Simulation summary

2H-Ge(0001) surface, 10.1-Å-thick slab passivated with hydrogen; DFT (PBEsol); surface energy referenced to the bulk and molecular H₂: 0.300 J/m2